DFT results

Crystal & System & Theory & Remark & Result \\
\hline
the aqueous cleavage of the In-Sb bond of In(OH)2(H2O)-SbH2 (a cluster model of InSb) by water & 3 further explicit waters, in pure water, hydrolysis & ωB97M-V/SMD//B3LYP-D4 & this method missed its lab check; includes the metal's uptake of water; the metal may hold too few waters & Gibbs energy of the first transition state relative to the separated reactants (2 In-O bonds form and In-Sb breaks, 25 °C) 106.5 kJ/mol; Gibbs energy of the intermediate relative to the separated reactants (with the bond broken and no new group other than water on the metal, 25 °C) 91.0 kJ/mol; Gibbs energy of the second transition state relative to the separated reactants (H transfer, 25 °C) 114.1 kJ/mol; Gibbs energy of the product complex relative to the separated reactants (25 °C) 53.0 kJ/mol \\
the aqueous oxidation of the Si-Si bond of SiF3-SiH2PH2 (a cluster model of phosphorus-doped silicon) by HO2⁻ & 3 further explicit waters, etchant at 1 mol/L, multistep oxidation & LC-ωPBE-D3(BJ)/SMD//B3LYP-D4 & this method missed its lab check; no saddle was found, so a constrained structure stands in for it & Gibbs energy of the first transition state relative to the separated reactants (Si-O forms, 25 °C) 19.1 kJ/mol \\
the aqueous oxidation of the Si-H bond of Si(SiH3)2(OH)-H (a cluster model of silicon) by peracetic acid with HF & 3 further explicit waters, etchant at 1 mol/L, its parts already together, multistep oxidation & r2SCAN-D4/SMD//B3LYP-D4 & this method missed its lab check; in ωB97M-V/SMD it lies below a neighboring minimum, so is no barrier from that side & Gibbs energy of the first transition state relative to the separated reactants (Si-O forms and H transfer, 25 °C) 51.0 kJ/mol \\
aqueous oxidation of the Si-Si bond of Si(OSiH3)(SiH3)(OH)-SiH3 (a cluster model of silicon with oxygen) by peracetic acid & 3 additional explicit water molecules, 1 M etchant, stepwise oxidation & LC-ωPBE-D3(BJ)/SMD//B3LYP-D4 & this method missed its lab check; no saddle was found, so a constrained structure stands in for it & Gibbs energy of the first transition state relative to the separated reactants (Si-O forms, 25 °C) 77.4 kJ/mol \\
aqueous cleavage of the Ga-O bond of [Ga(OH)3-OSi(OH)3]⁻ (a cluster model of a silicate of Ga) by H2O2 (keeping its O-O bond) & 3 extra explicit H2O, [etchant] = 1 M, incoming ligand coordinates to the metal first & LC-ωPBE-D3(BJ)/SMD//B3LYP-D4 & this method missed its lab check; includes the metal's uptake of water; the metal may hold too few waters; forms with a further bridge, which can be much lower, were left out & Gibbs energy of the first transition state relative to the separated reactants (Ga-O forms and H transfer, 25 °C) 48.4 kJ/mol \\
the aqueous cleavage of the Si-Si bond of SiF3-SiH2F (a cluster model of silicon) by OH⁻ & 3 further explicit waters, etchant at 1 mol/L, associative path & ωB97M-V/C-PCM//B3LYP-D4 & this method missed its lab check; no saddle was found, so a constrained structure stands in for it & Gibbs energy of the first transition state relative to the separated reactants (Si-O forms, 25 °C) 36.4 kJ/mol \\
the aqueous cleavage of the Si-O bond of Si(OH)3-OH by water & 2 further explicit waters, in pure water, associative path & PBE0-D3(BJ)/SMD//B3LYP-D4 & this method missed its lab check; in ωB97M-V/SMD it lies below a neighboring minimum, so is no barrier from that side & Gibbs energy of the first transition state relative to the separated reactants (Si-O forms and 2 H transfers, 25 °C) 87.5 kJ/mol; Gibbs energy of the second transition state relative to the separated reactants (Si-O breaks and 2 H transfers, 25 °C) 88.1 kJ/mol \\
aqueous cleavage of the Sn-O bond of Sn(CH3)(OH)2-OSn(OH)2CH3 (a cluster model of a tin-oxo resist) by HF with H3O⁺ & 3 additional explicit water molecules, 1 M preassociated etchant, incoming ligand binds to the metal first & r2SCAN-D4/SMD//B3LYP-D4 & this method missed its lab check; the vibrations don't confirm a saddle; includes the metal's uptake of water; the metal may hold too few waters; forms with a further bridge, which can be much lower, were left out & Gibbs energy of the first transition state relative to the separated reactants (Sn-F forms and H transfer, 25 °C) -51.8 kJ/mol \\
HBr-induced splitting of In(OH)$_2$(H$_2$O)-SbH$_2$ (InSb model cluster) at its In–Sb bond under aqueous conditions & 3 additional explicit water molecules, 1 M preassociated etchant, incoming ligand binds to the metal first & ωB97M-V/SMD//B3LYP-D4 & this method missed its lab check; the vibrations don't confirm a saddle; includes the metal's uptake of water; the metal may hold too few waters & Gibbs energy of the first transition state relative to the separated reactants (In-Br forms, 25 °C) -44.6 kJ/mol \\
NH$_2$O⁻ etching step breaking the Si-H bond of SiH-H on an edge of a ten-atom silicon cage cluster (H-capped, (100)-face-like), aqueous & extra explicit waters: 3, etchant: 1 M, mechanism: associative & ωB97M-V/SMD//B3LYP-D4 & this method missed its lab check; in ωB97M-V/SMD it lies below a neighboring minimum, so is no barrier from that side & Gibbs energy of the first transition state relative to the separated reactants (Si-O forms, 25 °C) 22.2 kJ/mol \\
aqueous oxidation of the Si-Si bond of SiH2-SiH2 in the ring SiH2(SiH2)5 (a cluster model of amorphous silicon) by H2O2 & 3 additional explicit water molecules, 1 M etchant, stepwise oxidation & ωB97M-V/SMD//B3LYP-D4 & this method missed its lab check; in ωB97M-V/SMD it lies below a neighboring minimum, so is no barrier from that side & Gibbs energy of the first transition state relative to the separated reactants (Si-O forms and 2 H transfers, 25 °C) 105.4 kJ/mol \\
Sn(OH)$_3$-OZn(OH)(H$_2$O)$_2$ cluster (model of an In-, Ga-, Zn- or Sn-based oxide such as IGZO or ITO) undergoing Sn-O bond cleavage by HF in aqueous solution & 3 extra explicit H2O, [etchant] = 1 M, incoming ligand coordinates to the metal first & ωB97M-V/SMD//B3LYP-D4 & this method missed its lab check; includes the metal's uptake of water; the metal may hold too few waters; forms with a further bridge, which can be much lower, were left out & Gibbs energy of the first transition state relative to the separated reactants (Sn-F forms, 25 °C) -84.1 kJ/mol; Gibbs energy of the intermediate relative to the separated reactants (with the bond whole and a new group other than water on the metal, 25 °C) -136.7 kJ/mol; Gibbs energy of the second transition state relative to the separated reactants (Sn-O breaks, 25 °C) -74.8 kJ/mol; Gibbs energy of the product complex relative to the separated reactants (25 °C) -114.3 kJ/mol \\
aqueous oxidation of an edge Si(OH)F-Si linkage in an H-terminated 10-atom Si cluster that represents the (100) surface, by peracetic acid in the presence of HF & 3 additional explicit water molecules, 1 M preassociated etchant, stepwise oxidation & ωB97M-V/C-PCM//B3LYP-D4 & this method missed its lab check; in ωB97M-V/SMD it lies below a neighboring minimum, so is no barrier from that side & Gibbs energy of the first transition state relative to the separated reactants (Si-O forms and H transfer, 25 °C) 52.5 kJ/mol; Gibbs energy of the second transition state relative to the separated reactants (H transfer, 25 °C) 47.8 kJ/mol \\
aqueous-phase peracetic acid oxidation of the Ge-Sn bond in a Ge(OH)$_3$-SnH$_3$ cluster representing GeSn & 3 additional explicit water molecules, 1 M etchant, stepwise oxidation & PBE0-D3(BJ)/SMD//B3LYP-D4 & this method missed its lab check; a structure keeps a stray imaginary mode & Gibbs energy of the first transition state relative to the separated reactants (Ge-O forms, 25 °C) 74.8 kJ/mol \\
B-N bond hydrolysis of B(NH$_2$)(OH)-NHB(NH$_2$)$_2$ (BN cluster model) in water with H$_3$PO$_4$ assistance & extra explicit waters: 3, etchant: 1 M, mechanism: associative & LC-ωPBE-D3(BJ)/SMD//B3LYP-D4 & this method missed its lab check; no saddle was found, so a constrained structure stands in for it & Gibbs energy of the first transition state relative to the separated reactants (B-O forms, 25 °C) 30.5 kJ/mol \\
the aqueous cleavage of the Si-Si bond of SiH(OH)2-SiH3 (a cluster model of silicon) by water (helped by NH3) & 3 further explicit waters, etchant at 1 mol/L, associative path & r2SCAN-D4/SMD//B3LYP-D4 & this method missed its lab check; in ωB97M-V/SMD it lies below a neighboring minimum, so is no barrier from that side & Gibbs energy of the first transition state relative to the separated reactants (Si-O forms, 25 °C) 45.2 kJ/mol; Gibbs energy of the second transition state relative to the separated reactants (H transfer, 25 °C) 36.4 kJ/mol \\